DFT results

Formula, Symmetry, Method, Calculated electronic band gap [eV]
Na3YLu2S6, C2/m, LDA, 1.94